Calculated properties

We ran mBEEF on La2SrIn (space group P4/mmm) (remark: doubtful: it relaxed to a cell whose proportions differ from the given one's by over 8%) and found that its volume per atom is 39.3 Å³ per atom.
When HfAl5 (space group Cmmm) (uniaxially strained by -1% along [001]) is calculated with DFT-HSE06, the volume per atom is 16.8 Å³ per atom.